DFT results

* Zn solute at the Σ5(310)[001] STGB in bcc W, most stable interstitial site, one solute atom per 0.79 nm²: r2SCAN (remark: this method missed its lab check) E_seg relative to a substitutional site in bulk W (negative if bound) 0.04 eV